DFT-r2SCAN gives Al2Nb5Sb [No. 140] a reflectance (450 nm) of 51 %, a reflectance (550 nm) of 51 %, a reflectance (633 nm) of 52 % and a reflectance (650 nm) of 52 %.

r2SCAN+rVV10 gives SbAs [R3m] a reflectance (450 nm) of 72 %, a reflectance (550 nm) of 64 %, a reflectance (633 nm) of 63 % and a reflectance (650 nm) of 63 %.

DFT-r2SCAN gives Ge4LaRh4Y [No. 123] a reflectance (450 nm) of 46 %, a reflectance (550 nm) of 45 %, a reflectance (633 nm) of 51 % and a reflectance (650 nm) of 51 %.

DFT-r2SCAN gives ScZrAgIn [F-43m] a reflectance (450 nm) of 42 %, a reflectance (550 nm) of 47 %, a reflectance (633 nm) of 47 % and a reflectance (650 nm) of 48 %.

DFT-r2SCAN predicts that La2ZrIr3Ge4 [P-4m2] has a reflectance (450 nm) of 47 %, a reflectance (550 nm) of 44 %, a reflectance (633 nm) of 44 % and a reflectance (650 nm) of 45 %.

DFT-r2SCAN predicts that V3GaN [Pm-3m] has a reflectance (450 nm) of 50 %, a reflectance (550 nm) of 48 %, a reflectance (633 nm) of 51 % and a reflectance (650 nm) of 51 %.

DFT-r2SCAN predicts that La2Rh3Sb4Sc [No. 115] has a reflectance (450 nm) of 41 %, a reflectance (550 nm) of 43 %, a reflectance (633 nm) of 43 % and a reflectance (650 nm) of 43 %.

DFT-r2SCAN gives Ge4IrLa2Pd [No. 38] a reflectance (450 nm) of 42 %, a reflectance (550 nm) of 45 %, a reflectance (633 nm) of 48 % and a reflectance (650 nm) of 49 %.

DFT-r2SCAN predicts that ZrAsP [Pnma] has a reflectance (450 nm) of 52 %, a reflectance (550 nm) of 48 %, a reflectance (633 nm) of 48 % and a reflectance (650 nm) of 48 %.

DFT-r2SCAN gives AgInSrZn2 [No. 44] a reflectance (450 nm) of 57 %, a reflectance (550 nm) of 74 %, a reflectance (633 nm) of 73 % and a reflectance (650 nm) of 73 %.

DFT-r2SCAN gives YCo3 [R-3m] a reflectance (450 nm) of 59 %, a reflectance (550 nm) of 58 %, a reflectance (633 nm) of 59 % and a reflectance (650 nm) of 59 %.

DFT-r2SCAN gives Mg4PdRh [No. 123] a reflectance (450 nm) of 50 %, a reflectance (550 nm) of 48 %, a reflectance (633 nm) of 69 % and a reflectance (650 nm) of 71 %.